Calculated properties

| Compound | Space group | Case | Theory | Calculated band gap [eV] |
|---|---|---|---|---|
| HfTaV2O6 | R3, No. 146 | at a pressure of 15 GPa | HSE06 | 0.00 |
| TaCrGe | P-62m, No. 189 | - | r²SCAN | 0.00 |
| La3Cu2Zn4 | C2/m, No. 12 | - | HISS | 0.00 |
| Cd3Hg3SSe5 | P3m1, No. 156 | - | LDA | 0.00 |
| In5AsSb4 | I-4, No. 82 | - | HSE06 | 0.26 |
| Al6C3N2 | R-3m, No. 166 | - | HSE06 | 0.39 |
| AuGeSb | F-43m, No. 216 | - | rev-vdW-DF2 | 0.00 |
| La2Hf2O5Se2 | I4/mmm | +0.75% biaxial strain in the (001) plane | HSE06 | 2.90 |
| SrSnSb2O8 | C2/m, No. 12 | - | SOGGA11-X | 5.33 |
| K2Cd | P6/mmm | - | HSE06 | 0.00 |
| Au3Ag2Zn | Cmmm, No. 65 | uniaxial strain ∥ [100]: -1% | r²SCAN | 0.00 |
| Sr2Si3O8 | C2/m | - | ωB97X | 10.48 |